{"formula": "interstitial H near the interface of Al2O3 on Al0.25Ga0.75N(0001)", "case": "5.0 Å into the Al0.25Ga0.75N from interface 2, the N face, (000-1), of Al0.25Ga0.75N against Al2O3, bonded to 1 Ga + 1 N at charge +1, bonded to 1 Al + 2 Ga at charge -1", "xc": "DFT-HSE06", "remark": "one site in one model; one charge is only metastable; this method missed its lab check; includes rebonding", "vertical level above valence band of Al0.25Ga0.75N (charge 0 to +1) [eV]": 0.07, "relaxation energy after the vertical transition (charge 0 to +1) [eV]": 3.67, "mass-weighted displacement ΔQ between the charge states (+1/0) [amu^½ Å]": 7.3}
{"formula": "an N vacancy near the interface of Si3N4 on the polar faces of Al0.25Ga0.75N", "case": "5.3 Å into the amorphous Si3N4 from interface 2, the N face, (000-1), of Al0.25Ga0.75N against Si3N4, at a site bonded to 3 Si", "xc": "DFT-HSE06", "remark": "one site in one model; a metastable level; includes a wider rearrangement of the stack; not converged with the cell's size; this method missed its lab check; includes rebonding", "vertical level above valence band of Al0.25Ga0.75N (charge +2 to +3) [eV]": 0.58, "relaxation energy after the vertical transition (charge +2 to +3) [eV]": 1.62, "mass-weighted displacement ΔQ between the charge states (+3/+2) [amu^½ Å]": 13.1}